First-principles data

We ran HSE06 on a missing oxygen atom in alpha-aluminum(III) oxide [R-3c] (charge +1, spin 1/2, about C2 symmetry, nucleus: O with 4 Al at 1.84 to 1.99 Å, 1.84 Å from the atom with the most spin, mean of 2 alike) and found that its spin-up minus spin-down p occupation in the atom's PAW sphere is 0.009 electrons.
We ran HSE06 ΔSCF on r2SCAN geometries on boron in an interstitial position in 4H-carborundum (4H polytype, charge +3, atom: Si with 4 C at 1.83 to 1.94 Å and 1 B at 2.31 Å, 2.3 Å from the defect) (remark: such values missed their lab check; the frozen core may make Si's shifts 10 to 20% too large) and found that its Si 2p XPS chemical shift vs. the equivalent site in the defect-free crystal is 1.70 eV and its Si 2p core-level shift with respect to the site-averaged pristine bulk value is 1.68 eV.
We ran PBEsol on B-substituted wurtzite Ga$_{0.75}$Sc$_{0.25}$N (16.7% cation-site substitution) (stress-free, one quasi-random Ga28Sc12B8N48 cell, lowest unconstrained path found for polarization reversal in 48 formula units) (remark: not checked against measurements) and found that its ferroelectric switching barrier is 40.9 meV per formula unit.
We ran RPBE on interstitial H at the (011) twin boundary in C54 TiSi$_2$ (one solute atom per 1.13 nm², with a the shortest axis and c the longest) (remark: not checked against measurements) and found that its solute-induced change in the work of separation per solute atom in the Rice-Wang model, lowest-energy site on either fracture surface (negative = embrittling) is -0.62 eV.
We ran r2SCAN+rVV10 on one NO molecule in a-SiCN:H with 21 at.% H (modeled as Si$_{46}$N$_{32}$C$_{26}$H$_{28}$) (at one cell's bottleneck, in a ring of 11 Si, 7 C and 4 N atoms, centred 1.89 Å from the nearest atom of the undisturbed glass, closest contact O to H 2.05 Å, at the transition state) (remark: the glass is a bond-switching model; the search can miss sites where the gas takes an electron or reacts; for the intact gas, which may also react with the glass) and found that its rigid-host harmonic ω$_{max}$ of the guest is 1880 cm⁻¹, its harmonic wavenumber ν̃ of the 2nd highest guest mode in a rigid glass matrix is 290 cm⁻¹, its harmonic wavenumber ν̃ of the 3rd highest guest mode in a rigid glass matrix is 190 cm⁻¹, its harmonic vibrational frequency of the guest's 4th highest mode with the glass atoms frozen is 110 cm⁻¹ and its harmonic vibrational frequency of the guest's 5th highest mode with the glass atoms frozen is 80 cm⁻¹.
When the reaction BuCHCH2 → C6H11* + H* (by C-H scission; BuCHCH2 = 1-hexene) on clean Cu(111) (0.88 nm² cell) is calculated with optB88-vdW//r2SCAN+rVV10 (remark: not checked against measurements), the E(adsorbed products) − E(separated reactants), with the surface annealed is -0.25 eV.
We ran HSE06 on near-interface oxygen vacancy in a-SiO$_2$/a-InGaZnO$_4$, structural model 2 (4.4 Å into the amorphous InGaZnO4 from interface 2, at a site bonded to 1 Ga + 1 In + 1 Zn) (remark: one site in one model; a metastable level; the glass itself may hold the carrier; a nearby site is lower; a lower state of another sort isn't counted; this method missed its lab check) and found that its (+1/0) charge transition level above the VBM of amorphous InGaZnO$_4$ is 2.32 eV, its depth of the (+1/0) defect level below the conduction band edge of amorphous InGaZnO$_4$ is 0.31 eV, its (+1/0) charge transition level above the VBM of amorphous SiO$_2$ is 3.06 eV and its depth of the (+1/0) defect level below the conduction band edge of amorphous SiO$_2$ is 4.41 eV.
We ran r2SCAN on substitutional boron on the silicon site adjacent to substitutional oxygen on the nitrogen site in β-trisilicon tetranitride (charge 0, on the N site with 3 Si at 1.73 Å, atom: O with 2 Si at 1.65 Å, part of the defect) and found that its ground-state Bader charge of O is -1.64 e.
We ran PBEsol on face-centered cubic gold (r2SCAN structure) and found that its ⟨v$_F$⟩ is 13.5 ×10⁵ m/s.
When N2H4 adsorbed on N-terminated ε-TaN(10-11) is calculated with RPBE//rev-vdW-DF2 (remark: the same calculation in rev-vdW-DF2 missed its lab check on binding energies), the harmonic free energy of adsorption at 10 Pa and 200 °C is 0.16 eV, the harmonic free energy of adsorption at 10 Pa and 300 °C is 0.42 eV and the harmonic free energy of adsorption at 10 Pa and 400 °C is 0.68 eV.
We ran ωB97M-V//ωB97X-D3(BJ) on gaseous SnCl(OEt) (name: chloro(ethoxo)tin) and found that its O 2p contribution to the hole orbital after ionisation without geometry relaxation is 31 %, its Sn 5s contribution to the hole orbital after ionisation without geometry relaxation is 21 %, its Sn 5p contribution to the hole orbital after ionisation without geometry relaxation is 20 %, its Cl 3p contribution to the hole orbital after ionisation without geometry relaxation is 13 %, its H 1s contribution to the hole orbital after ionisation without geometry relaxation is 7 % and its C 2p contribution to the hole orbital after ionisation without geometry relaxation is 5 %.
We ran ωB97M-V//ωB97X-D3(BJ) on the gas-phase dissociation MoO2FCl⁺ → MoO2Cl⁺ + F (remark: not checked against measurements) and found that its energy change on dissociation at 0 K is 3.05 eV.
We ran HSE06 on a Si dangling bond (backed by two Si and one Ge) with added H near the interface of HfO2/SiO2 on Si0.5Ge0.5(001) strained to Si (0.6 Å into the Si0.5Ge0.5 from interface 1, the upper (001) face of Si0.5Ge0.5 against SiO2) (remark: one site in one model) and found that its spin-only total magnetic moment of the supercell, charge state 0 is 0.00 μ_B.
When the reaction La(OiPr)2* + F* → La vacancy + LaF(OiPr)2(g) at a top La atom (originally bonded to 9 F) on LaF3(0001) (1.33 nm² cell) is calculated with RPBE//r2SCAN+rVV10 (remark: not checked against measurements), the etch product desorption energy is 2.30 eV.
When an O atom (bonded to 1 In, 2 Ga and 1 Zn; 2.29 Å from the defect) at interstitial H (charge -1; as a hydroxyl; nearest metals Zn at 2.5 Å, Ga at 2.6 Å, In at 2.7 Å, Zn at 2.8 Å and Ga at 3.0 Å) in low-density a-InGaZnO$_4$ model with ρ = 5.53 g·cm⁻³ is calculated with HSE06 on r2SCAN geometries (remark: such values missed their lab check; a learned potential made the glass; the structure isn't a minimum in HSE06; metals trap two of the electrons, and in HSE06 such forms are almost never as stable as charge +1; includes a lasting rearrangement of the glass), the ¹⁷O quadrupolar coupling constant C_Q is -2.21 MHz.
We ran DD-PBE0 on HSE06 geometries on substitutional carbon on the nitrogen site adjacent to a missing nitrogen atom in sinoite (disilicon dinitride oxide) (charge +3, spin 1/2, about C1 symmetry, nucleus: Si with 1 O at 1.62 Å, 2 N at 1.70 to 1.73 Å and 1 C at 1.85 Å, 1.85 Å from the atom with the most spin) and found that its spin density integrated over the atom's Voronoi cell is 0.010 electrons.
When vacancy-mediated migration of lithium in TaSi$_2$ (tantalum disilicide) [P6$_2$22] (on Si's site, paired with a vacancy of Si) is calculated with r2SCAN (remark: this method missed its lab check; a lower, disordered structure isn't counted), the extrinsic diffusion activation energy (fixed vacancy concentration) is 0.82 eV.
We ran DD-r2SCAN on substitutional manganese on the gallium site adjacent to a missing gallium atom in wurtzite gallium mononitride (net spin 2 μB at charge -1 and 3 μB at charge -2) (remark: the spin is unsure; may be a broken-symmetry spin state; such barriers missed their lab check, and real ones can be far lower) and found that its Marcus barrier height for electron trapping at the defect with charge -1 is 0.35 eV and its Marcus hole-capture barrier, q = -2 is 0.87 eV.
We ran rev-vdW-DF2 on Ir(cyclo[C(CHCH3)CHCHCHCH]) adsorbed on Al/Ir-terminated IrAl(110) (remark: this method missed its lab check) and found that its reaction energy of formation from solid iridium, gaseous CH$_4$ and gaseous H$_2$ is 6.79 eV.
When an isolated pair of neutral F and Mg atoms (lowest electronic state found, relative to the separate atoms) is calculated with scalar-relativistic LDA (remark: not checked against measurements), the interaction energy at a separation of 0.1 Å is 8207.0 eV, the interaction energy at a separation of 0.15 Å is 4252.6 eV, the interaction energy at a separation of 0.2 Å is 2570.0 eV, the interaction energy at a separation of 0.25 Å is 1669.4 eV, the interaction energy at a separation of 0.3 Å is 1117.7 eV and the interaction energy at a separation of 0.35 Å is 765.2 eV.
We ran rev-vdW-DF2//r2SCAN+rVV10 on the reaction [C6H5N]H* + MoO2Cl2 → [C6H5N]MoO2Cl* + HCl at a full inhibitor layer of aniline (bound by aniline → C6H6N* + H*; 1.4 per nm²) on dried amorphous SiO2, with strained, exposed Si and 1.4 free OH per nm² (1.45 nm² cell) (remark: not checked against measurements; one patch of a glass that a learned potential made; the slab has a lower form) and found that its ΔE$_{TS}$ (vs. separated reactants) is 0.56 eV, its E$_a$ from the adsorbed state is 1.14 eV, its reaction energy to the adsorbed products, relative to the separated reactants is 0.09 eV and its ΔE$_r$ for non-interacting reactants going to non-interacting products is 0.41 eV.
We ran HISS on a Si dangling bond (backed by two Si and one O) near the interface of SiO2 on Si(001) under 1.5% biaxial tension (0.8 Å into the Si from interface 2) (remark: one site in one model; the same calculation in HSE06 failed its lab check) and found that its energy of the +1/0 charge transition level above the valence-band maximum of silicon is 0.57 eV.
We ran r2SCAN+rVV10 on a free-standing (001) film of 2 cation layers cut from tetragonal (P42/nmc) HfO2 (indexed on a 3.6 × 3.6 × 5.2 Å cell, with 2 × (O replaced by 2 F) on each face per 25 Å² cell) (remark: not checked against measurements; the film left that phase as it relaxed, and what it became depends on the search; the bare film was held to its symmetry) and found that its surface reaction energy for HF on the bare film, per O swapped for 2 F with H$_2$O eliminated (negative if downhill) is -2.433 eV.
We ran CCSD(T)//ωB97X-D3(BJ) on gaseous SbH2(tBu) (name: (tert-butyl)dihydridoantimony) (remark: not checked against measurements; the ion is at best metastable) and found that its adiabatic EA is -0.52 eV and its VDE (anion) is 0.54 eV.
We ran scalar-relativistic LDA on a single gas-phase pair of neutral Ti and Ga atoms (lowest electronic state found, relative to the separate atoms) (remark: not checked against measurements) and found that its interaction energy at a separation of 2 Å is -1.119 eV and its interaction energy at a separation of 2.2 Å is -2.120 eV.
We ran ωB97M-V/C-PCM//B3LYP-D4 with no outer waters on ligand exchange in water (C$_2$H$_8$N$_2$ + [Ru(C$_2$H$_8$N$_2$)(H$_2$O)$_4$]³⁺ ⇌ [Ru(C$_2$H$_8$N$_2$)$_2$(H$_2$O)$_2$]³⁺ + 2 H$_2$O) (ligand, in any protonation state: ethylenediamine) (remark: the same calculation in ωB97M-V/SMD missed its lab check) and found that its binding constant expressed as log10 K at 25 °C is 27.7.
We ran PBEsol on HSE06 geometries on substitutional germanium adjacent to cobalt in an interstitial position in diamond cubic elemental silicon (charge +1, spin 1, about C2v symmetry, nucleus: Si with 4 Si at 2.35 to 2.39 Å and 1 Co at 2.42 Å, 2.42 Å from the atom with the most spin, mean of 2 alike) and found that its spin density integrated over the atom's Voronoi cell is 0.050 electrons.
When the vacancy-mediated jump of one Pt solute atom into an adjacent vacant Al site in Al (aluminium) [Fm-3m] (2.83 Å jump with fractional vector 0, 0.5, 0.5) is calculated with RPBE + a wind-force scattering model (remark: the same calculation in r2SCAN missed its lab check), the electron-wind parameter K = ρZ_wind for I ∥ jump vector, counted negative when the wind drives the atom along the electron flow is -379 micro-ohm cm.
When the gas-phase dissociation SeCl(NEtMe)⁻ (in loosely held pieces) → SeCl + NEtMe⁻ is calculated with ωB97M-V//ωB97X-D3(BJ) (remark: not checked against measurements), the energy change on dissociation at 0 K is 3.39 eV.
When the aqueous [ZrCl(OH)$_3$(H$_2$O)$_2$] complex (octahedral, singlet) is calculated with ωB97M-V/SMD//B3LYP-D4 with 12 explicit outer waters, the total IAO charge on the outer water molecules is 0.14 e.
When the reaction Ru(EtCp)(dmpd) → Ru(dmpd)* + EtCp* (Ru(EtCp)(dmpd) = (2,4-dimethylpentadienyl)(ethylcyclopentadienyl)ruthenium) at a full inhibitor layer of pyridine (bound by pyridine → C5H4N* + ½ H2; 4.5 per nm²) on clean TiN (100) facet (1.78 nm² cell) is calculated with rev-vdW-DF2//r2SCAN+rVV10 (remark: not checked against measurements; from a constrained structure, not a true saddle), the ΔE$_{TS}$ (vs. separated reactants) is 7.43 eV, the E$_a$ from the adsorbed state is 7.98 eV and the transition-state destabilization by the inhibitor (positive if raised), inhibited minus uninhibited surface at their respective best sites is 6.81 eV.
When the gas-phase reaction Cr(hfac)3 + H2O → Cr(OH)(hfac)2 + Hhfac (hfac: hexafluoroacetylacetonato) is calculated with ωB97M-V//PBE0-D3(BJ) (remark: not checked against measurements; the saddle lies below the separated products; the barrier from the reactants' complex may be much higher), the ΔH‡ (298 K), one step, relative to separated reactants is 95.2 kJ/mol, the one-step Gibbs activation energy at 298 K and 1 bar with respect to the free reactants is 136 kJ/mol, the one-step Gibbs activation energy at 500 K and 1 bar with respect to the free reactants is 165 kJ/mol and the one-step Gibbs activation energy at 700 K and 1 bar with respect to the free reactants is 194 kJ/mol.